- Ca3TeO6 in P21/c, P substituting for O (site 2 of 3), 1 in 24: MACE-MPA-0 (machine-learned potential) energy of substitution 5.97 eV
- Ba1 Hf1 O8 P2 in C2/m, Ge-on-P substitution, 1 of 6 replaced: HSE energy of substitution 5.41 eV